Ni7GeSi6 (space group P4/mmm) by DFT-r2SCAN (remark: doubtful: it includes the strain energy of another functional's geometry) → ΔHf -0.2 eV per atom